LiMnF4 (P21/c), (010) surface, 7.0 Å film
functional: LDA+U
EA: 6.1 eV

HRhS2, sheet
functional: GGA-PBEsol
EA: 4.8 eV

MgCdZnSe3 (P63mc), (10-10) surface, 7.2 Å film
functional: r²SCAN
EA: 3.8 eV

Mg₂GeSe₄(101) (No. 121), d_slab = 10.5 Å
functional: TASK
EA: 3.8 eV

Al5P2Sb3 (Imm2), (100) surface, 4.2 Å film
functional: GGA-PBEsol
EA: 3.9 eV

Cd₄SnSe₅(100) (No. 139), d_slab = 8.1 Å
functional: HISS
remark: doubtful: this k-mesh is coarse for a metal
EA: 3.9 eV

GeAsSe (No. 12), two-dimensional structure, 1 monolayer
functional: DFT-LDA
EA: 4.2 eV

Fr₂SnI₄(100) (No. 139), d_slab = 6.1 Å
functional: MS0
EA: 3.0 eV